## InSb3Te6 (space group R3m, #160)
HSE06+D3 results
computed Eg: 0.0 eV

## Ti2CO (space group I4_1/amd, #141), (101) surface plane
DFT (r2SCAN) results
WF: 2.1 eV